Q: What does r²SCAN give for Ag at the Ti position (Ag_Ti) in TiSi2 (Fddd) (rich limits set by the pure elements or spontaneous vacancies, ignoring other compounds) (remark: not checked against measurements)?
A: The dissolution energy of Ag from bulk Ag (Ti-rich) is 3.72 eV and the dissolution energy of Ag from bulk Ag (Si-rich) is 2.13 eV.

Task: estimate the r2SCAN+rVV10 on rescaled r2SCAN geometries result for F at a vacancy trap on the N sublattice of Ta2N (P-31m) (the lowest of the inequivalent N sites, F next to 4 Ta and 2 N, including the vacancy's formation, F taken from F2 gas, removed N referred to the pure element) (remark: not checked against measurements).
Answer: solution energy E_sol excluding zero-point energy 2.10 eV and heat of solution with the ZPE correction calculated in r2SCAN 2.16 eV

Task: estimate the HSE06 on r2SCAN geometries result for interstitial Na in amorphous Si4O5N2 (charge 0, mean over cells' lowest sites) (remark: not checked against measurements; a learned potential made the glass; charge or spin leaves the guest in some cells).
Answer: E_sol (ref. free Na atom) -1.82 eV

Task: estimate the PBEsol on rescaled RPBE geometries result for N at a vacancy trap site in Co (P63/mmc) (ferromagnetic, N next to 5 Co, including the vacancy's formation, N taken from NH3 with release of H2) (remark: not checked against measurements).
Answer: solution energy E_sol excluding zero-point energy 2.94 eV and dissolution energy with RPBE zero-point correction 2.53 eV

Q: What does r²SCAN give for N at a vacancy trap on the Ru sublattice of RuAl (Pm-3m) (N next to 2 Al and 3 Ru, including the vacancy's formation, N taken from NH3 with release of H2, removed Ru referred to the pure element) (remark: not checked against measurements)?
A: The solution energy E_sol excluding zero-point energy is 2.90 eV and the E_sol (with ZPE) is 2.50 eV.

Task: estimate the rev-vdW-DF2 on r2SCAN+rVV10 geometries result for one triplet O2 molecule in SiOCN (amorphous, 11 at% H, model formula Si40O40N18C10H14) (at one cell's lowest site, centred 2.95 Å from the nearest atom of the undisturbed glass, closest contact O to H 2.54 Å) (remark: not checked against measurements; the glass is a bond-switching model; the search can miss sites where the gas takes an electron or reacts).
Answer: solution energy (relative to the free gas, negative if bound) -0.28 eV

Task: estimate the r²SCAN result for interstitial Sr in amorphous Si3N4 (charge 0, mean over cells' lowest sites) (remark: not checked against measurements; a learned potential made the glass; the guest binds to a flaw of the glass in some cells).
Answer: incorporation energy with respect to bulk Sr -1.81 eV and E_sol (ref. free Sr atom) -3.64 eV

Task: estimate the PBEsol on r2SCAN geometries result for Co at the P position (Co_P) in MoP (P-6m2) (remark: not checked against measurements).
Answer: E_sol(Co), μ_Co = E_bulk(Co), μ_P = E_bulk(P) 3.23 eV

Q: What does r2SCAN on r2SCAN+rVV10 geometries give for one H2 molecule in H-free amorphous silicon oxycarbide with 9 at.% C (Si42C10O64 model) (at one cell's lowest site, centred 2.94 Å from the nearest atom of the undisturbed glass, closest contact H to O 2.59 Å) (remark: not checked against measurements; the glass is a bond-switching model)?
A: The solution energy (relative to the free gas, negative if bound) is -0.05 eV.

Q: What does PBEsol on r2SCAN geometries give for an interstitial Ca atom in amorphous hydrogenated silicon carbonitride, a-SiCN:H, containing 39 at.% H (charge +1, Fermi level at mid-gap, mean over cells' lowest sites) (remark: not checked against measurements; the glass is a bond-switching model; charge or spin leaves the guest in some cells; the glass settled further in some cells)?
A: The incorporation energy with respect to bulk Ca is 0.13 eV and the E_sol (ref. free Ca atom) is -1.97 eV.

Q: What does rev-vdW-DF2 on r2SCAN+rVV10 geometries give for one He atom in amorphous SiO2 of ordinary density, built by bond switching (at one cell's lowest site, centred 3.05 Å from the nearest atom of the undisturbed glass, closest contact He to O 3.06 Å) (remark: not checked against measurements; the glass is a bond-switching model)?
A: The solution energy (relative to the free gas, negative if bound) is -0.06 eV.

Task: estimate the PBE0-D3(BJ) on r2SCAN+rVV10 geometries result for one CH4 molecule in hydrogen-containing amorphous carbon (36 at.% H, cell formula C96H54) (at one cell's lowest site, centred 2.8 Å from the nearest atom of the undisturbed glass, closest contact H to H 2.33 Å) (remark: not checked against measurements; the glass is a bond-switching model).
Answer: solution energy (relative to the free gas, negative if bound) -0.41 eV

Task: estimate the r²SCAN result for P at a vacancy trap on the Al sublattice of NiAl (Pm-3m) (P next to 8 Ni and 6 Al, including the vacancy's formation, P taken from P2 gas, removed Al referred to the pure element) (remark: not checked against measurements).
Answer: solution energy E_sol excluding zero-point energy 0.22 eV and E_sol (with ZPE) 0.24 eV

Task: estimate the PBEsol on rescaled r2SCAN geometries result for the O interstitial (O_i) in TaN (P-6m2) (most stable site, O next to 3 Ta and 6 N, O taken from H2O with release of H2) (remark: not checked against measurements).
Answer: solution energy E_sol excluding zero-point energy 2.97 eV and heat of solution with the ZPE correction calculated in r2SCAN 2.80 eV

Task: estimate the DD-PBE0 on r2SCAN geometries result for interstitial Mo in amorphous Si4O5N2 (charge 0, mean over cells' lowest sites) (remark: not checked against measurements; a learned potential made the glass).
Answer: E_sol (ref. free Mo atom) -2.37 eV

Task: estimate the r²SCAN result for an added Mo atom in a-Si:H (H content 10 at.%) (charge 0, mean over cells' lowest sites) (remark: not checked against measurements; a learned potential made the glass; the glass settled further in some cells).
Answer: incorporation energy with respect to bulk Mo 0.36 eV and E_sol (ref. free Mo atom) -5.25 eV